{"compound": "hexagonal NbTaN2", "space_group": "P-6m2, no. 187", "system": "-1% biaxial strain in the (0001) plane", "method": "PBE", "computed band gap [eV]": 0.0}
{"compound": "tetragonal InGe", "space_group": "I-4m2, no. 119", "method": "PBEsol+SOC", "volume [Å³/atom]": 22}
{"compound": "monoclinic Ti3N2O3", "space_group": "Cm, no. 8", "system": "+0.5% biaxial strain in the (010) plane", "method": "PBE", "volume [Å³/atom]": 12}
{"compound": "PtPI", "system": "atomically thin sheet, +1% biaxial strain in its plane", "method": "PBE", "remark": "doubtful", "ionization potential [eV]": 4.5}
{"compound": "tetragonal TiVO4", "space_group": "I-4m2, no. 119", "system": "started as I-4m2", "method": "PBE", "magnetic moment [μB/atom]": 0.2}
{"compound": "monoclinic InGaO3", "space_group": "Cm, no. 8", "system": "+1.5% shear strain between [010] and [100]", "method": "SevenNet-l3i5+D3(BJ) (machine-learned potential)", "energy relative to the unstrained cell [meV/atom]": 0.274, "shear stress [GPa]": 0.485}
{"compound": "rock-salt AgCl", "space_group": "Fm-3m", "system": "-1.5% biaxial strain in the (110) plane", "method": "PBE", "energy relative to the unstrained cell [meV/atom]": 1.208, "mean in-plane stress, positive in tension [GPa]": -0.491}
{"compound": "Zn3Sb2", "space_group": "Pn-3m", "system": "at 4.5 GPa", "method": "WC", "volume [Å³/atom]": 23}
{"compound": "trigonal Cd2STe", "space_group": "P3m1, no. 156", "system": "P3m1 order with 12% unlike pairs", "method": "PBE", "remark": "doubtful: it includes the strain energy of another functional's geometry", "energy relative to the P3m1 order with 25% unlike pairs [meV/atom]": -1.003}
{"compound": "monoclinic Ge4S2SeTe", "space_group": "Pm, no. 6", "system": "-2% biaxial strain in the (001) plane", "method": "rev-vdW-DF2", "volume [Å³/atom]": 23}
{"compound": "monoclinic W3MoS2Se6", "space_group": "Pm, no. 6", "method": "LDA", "computed band gap [eV]": 0.7}
{"compound": "antifluorite Li2Te", "method": "GW (G0W0@PBE)", "computed smallest direct gap [eV]": 4.699}
{"compound": "trigonal Zn2STe", "space_group": "P3m1, no. 156", "method": "PET-OMat-S (machine-learned potential)", "volume [Å³/atom]": 25}
{"compound": "tetragonal Ba2ZrTiO6", "space_group": "P4mm, no. 99", "system": "-2% biaxial strain in the (001) plane", "method": "PBE", "computed smallest direct gap [eV]": 2.467}
{"compound": "trigonal Cd2BiAsS6", "space_group": "P312, no. 149", "method": "LDA", "remark": "doubtful: it includes the strain energy of another functional's geometry", "energy relative to the P-31m order with 67% unlike pairs [meV/atom]": -2.026}
{"compound": "hexagonal FeVS2Se2", "space_group": "P-6m2, no. 187", "method": "LDA", "magnetic moment [μB/atom]": 0.3}
{"compound": "tetragonal LiBeAs", "space_group": "P4/nmm, no. 129", "system": "-2% uniaxial strain along [100]", "method": "PBE0@PBE", "computed smallest direct gap [eV]": 2.494}
{"compound": "monoclinic HfWZr2S8", "space_group": "C2/m, no. 12", "method": "PBE", "mean distance from the W site to its 6 nearest neighbours [Å]": 2.448}
{"compound": "orthorhombic Sc2InN3", "space_group": "Immm, no. 71", "system": "-3% uniaxial strain along [010]", "method": "PBEsol", "remark": "doubtful: it includes the strain energy of another functional's geometry", "energy relative to the unstrained cell [meV/atom]": 2.369}
{"compound": "GeSi2C2Sn", "space_group": "P3m1", "method": "PBEsol", "volume [Å³/atom]": 15}
{"compound": "tetragonal Ti2N", "space_group": "I41/amd, no. 141", "system": "on the lattice of Mo2N", "method": "PBE", "density of states within about 0.2 eV of the Fermi level [states/eV per atom]": 0.592}
{"compound": "rhombohedral HfW", "space_group": "R-3m, no. 166", "method": "PBE", "remark": "doubtful: it includes the strain energy of another functional's geometry", "formation energy [eV/atom]": 0.4}
{"compound": "monoclinic Hg3S2Te", "space_group": "C2, no. 5", "system": "+1.2% biaxial strain in the (100) plane", "method": "GW (G0W0@PBE)", "computed band gap [eV]": 1.2}
{"compound": "tetragonal Ba2InPO6", "space_group": "P4/mmm, no. 123", "system": "on the lattice of Ba2InVO6", "method": "WC", "computed band gap [eV]": 0.2}
{"compound": "GeBiInSe4", "space_group": "I-4m2", "method": "optB88-vdW", "formation energy [eV/atom]": -0.3}
{"compound": "trigonal GaAlNAs", "space_group": "P3m1, no. 156", "system": "+4.5% shear strain between [0001] and [1-100]", "method": "LDA", "computed band gap [eV]": 0.0}
{"compound": "K2CoNiF6", "space_group": "P4/mmm", "method": "MACE-MPA-0 (machine-learned potential)", "volume [Å³/atom]": 14}
{"compound": "CoGe2", "space_group": "P-3m1", "method": "PBE", "volume [Å³/atom]": 15}
{"compound": "monoclinic H4SnN2F2", "space_group": "C2/m, no. 12", "system": "+0.75% shear strain between [001] and [010]", "method": "MACE-MPA-0+D3(BJ) (machine-learned potential)", "energy relative to the unstrained cell [meV/atom]": -0.007, "shear stress [GPa]": -0.031}
{"compound": "SiS2", "system": "atomically thin sheet", "method": "PBE+SOC", "electron affinity [eV]": 3.8}
{"compound": "orthorhombic LaAlLu2O6", "space_group": "Amm2, no. 38", "method": "CHGNet 0.3.0 (machine-learned potential)", "remark": "without LO-TO splitting", "highest zone-center phonon [cm-1]": 615}
{"compound": "cubic PtTaRu2", "space_group": "Fm-3m, no. 225", "method": "PBE", "remark": "doubtful: the cell is unstable against strain in DFT", "elastic constant C11 [GPa]": 169.8, "elastic constant C12 [GPa]": 304.1, "elastic constant C44 [GPa]": 149.8}